Computed values

Task: estimate the GFN1-xTB (tight binding) result for Sn$_{2}$GeSi in Pmm2 (+2% isotropic strain within the (001) plane).
Answer: E(ε) − E(0) 4.983 meV per atom and average in-plane stress (tensile positive) 1.418 GPa

Task: estimate the PBE result for PbSn in R$\bar{3}$m (+1.5% isotropic strain within the (10$\bar{1}$0) plane) (remark: doubtful).
Answer: E(ε) − E(0) -0.876 meV per atom

Task: estimate the PET-OMat-S+D3(BJ) (machine-learned potential) result for InGaSeTe in P3m1 (shear strain of +1.8% between the [11$\bar{2}$0] and [1$\bar{1}$00] directions).
Answer: E(ε) − E(0) 0.651 meV per atom and shear stress component 0.396 GPa

Q: What does r2SCAN give for silver aluminum disulfide in P3m1 ([1$\bar{1}$00] axis strained uniaxially by +1%)?
A: The E(ε) − E(0) is 0.602 meV per atom and the axial stress under uniaxial loading (tensile positive) is 1.048 GPa.